First-principles data

SnAg2Te3 (space group Cc), As replacing Te (AsTe) (site 3 of 3), 1/18 substitution; DFT-r2SCAN; lattice constant a 7.818 Å; lattice constant b 13.69 Å; lattice constant c 7.835 Å; mean distance from the doped site to its 4 nearest neighbours 2.543 Å; change in volume per atom -1.665 %
(110) AlCuCoIr surface (space group F-43m), 6.2 Å thick film; DFT-PBEsol; surface energy 2.23 J/m²
Sn2HfZrS6 (space group Pmc21); CAM-B3LYP (remark: doubtful: it includes the strain energy of another functional's geometry); energy of mixing from SnZrS3 and SnHfS3 in the Pnma structure 0.433 meV/atom
(11-20) MoZr2HfC4 surface (space group R3m), 8.1 Å thick film; BLYP; work function 2.83 eV
SnSi5Ge6 (space group P2), neutral Si vacancy defect (VSi) (site 1 of 3), 24-atom cell, μi = μi(pure element); DFT-PBEsol; defect formation energy 2.07 eV
Mo2Re2S5Te3 (space group Pm), neutral Re vacancy (4-fold site), 48-atom cell, from the pure elements; optB88-vdW (remark: doubtful: it includes the strain energy of another functional's geometry); defect formation energy 1.09 eV
Y4P3Se (space group I4/mmm), Bi replacing Y (BiY) (next to 5 P and 1 Se), 1/16 substitution; DFT-r2SCAN; lattice constant a 5.707 Å; lattice constant c 11.44 Å; mean distance from the doped site to its 6 nearest neighbours 2.892 Å; change in volume per atom 0.769 %
Y4CSeS2 (space group P2/m); DFT-PBEsol; bulk modulus 100 GPa
(10-10) AlIrLa surface (space group P-62m), 6.1 Å thick film; TM (remark: doubtful: it includes the strain energy of another functional's geometry); surface energy 1.38 J/m²
Ga9Co2Ba (space group P6/mmm); DFT-r2SCAN; density of states within about 0.4 eV of the Fermi level 0.190 states/eV per atom
Ga5AsNSb3 (space group Cm); DFT-r2SCAN (remark: doubtful: the cell and its end members may not have kept one structure); energy of mixing from Ga5As2Sb3 and Ga5N2Sb3 in the Cm structure 0.387 meV/atom
ReMo2NbS8 (space group Pmm2), neutral Nb on the Mo site (NbMo) (site 1 of 2), 24-atom cell, μi = μi(pure element); DFT-r2SCAN (remark: doubtful: it includes the strain energy of another functional's geometry); defect formation energy -1.96 eV
Po3Bi2 (space group R-3m); PET-MAD-S 1.6+D3(BJ) (machine-learned potential); shear modulus (Hill average) 14.46 GPa; Young's modulus (Hill average) 38.58 GPa; elastic constant C11 58.06 GPa; elastic constant C12 24.00 GPa; elastic constant C13 33.51 GPa; elastic constant C33 50.52 GPa
BaTeSe2 (space group P4mm); DFT-PBEsol; volume 30.4 Å³ per atom
PtSSe (space group C2/m), freestanding sheet, 1-layer-thick film; HSE12; theoretical band gap 2.38 eV
(11-20) Cu2BaSe2 surface (space group P-3m1), 8.3 Å thick film; DFT-HSE06; ionization potential 4.00 eV
(101) Au4Pt surface (space group I4/m), 6.9 Å thick film; DFT-HSE06 (remark: doubtful); work function 5.20 eV
Sn2Ge3SSe4 (space group Cm), Sb replacing Sn (SbSn) (next to 6 Se), 1/6 substitution; PET-OMAD-S (machine-learned potential); substitution energy 0.72 eV
ZrP2S6 (space group P4_2/m), Pb replacing P (PbP), 1/8 substitution; DFT-HSE06 (remark: doubtful); theoretical widest gap near the Fermi level 1.361 eV
Al3InPSb3 (space group Pmm2), neutral Sb vacancy defect (VSb) (site 2 of 3), 32-atom cell, μi = μi(pure element); DFT-HSE06 (remark: doubtful: it includes the strain energy of another functional's geometry); defect formation energy 2.50 eV
selenium disulfide (SeS2) (space group P1); HSE03; theoretical widest gap near the Fermi level 1.997 eV; theoretical gap between filled and empty levels 1.997 eV
Zn5Mg3S5Te3 (space group P3m1), Sb replacing Zn (SbZn) (site 5 of 5), 1/15 substitution; DFT-r2SCAN; theoretical widest gap near the Fermi level 0.704 eV; theoretical gap between filled and empty levels 0.000 eV
Ni3Pt2Co2 (space group C2/m); DFT-r2SCAN; net moment 0.94 μB per atom
ZnPd14Sc (space group P4/mmm), neutral Pd vacancy defect (VPd) (site 4 of 5), 32-atom cell, μi = μi(pure element); DFT-HSE06 (remark: doubtful: it includes the strain energy of another functional's geometry); defect formation energy 1.17 eV
NiSb2O6 (space group P42/mnm), (100) surface, 4.7 Å film; PET-OMat-S (machine-learned potential); surface energy 1.17 J/m²
AuRbS2 (space group P4/mbm); DFT-r2SCAN; energy of formation -0.72 eV per atom
Ti4La3O12 (space group Amm2), neutral La vacancy defect (VLa) (site 1 of 3), 38-atom cell, μi = μi(pure element); DFT-r2SCAN; defect formation energy 7.71 eV
SnGe5SeTe5 (space group P1), Ga replacing Ge (GaGe) (site 4 of 5), 1/10 substitution; DFT-HSE06; theoretical widest gap near the Fermi level 0.435 eV; theoretical gap between filled and empty levels 0.000 eV
SnSc15O24 (space group C2); DFT-HSE06; theoretical widest gap near the Fermi level 3.764 eV; theoretical gap between filled and empty levels 1.112 eV; largest spin moment on one atom 0.234 μB
ZnFrAs (space group P6_3/mmc), neutral As on the Zn site (AsZn), 24-atom cell, μi = μi(pure element); DFT-HSE06 (remark: doubtful: it includes the strain energy of another functional's geometry); defect formation energy 1.28 eV
B2 ZnRh; DFT-r2SCAN; energy of formation -0.43 eV per atom
Cd4SiGeSe8 (space group Amm2); HSEsol; onset of strong absorption (10 per μm) 3.123 eV; reflectance at 589 nm 20.42 %; refractive index at 589 nm 2.649; extinction coefficient at 589 nm 0.000; refractive index at 193 nm 2.000; extinction coefficient at 193 nm 1.522